According to DFT-r2SCAN, orthorhombic YBO2Se (space group Cmc2_1) has a formation enthalpy of -2.74 eV/atom.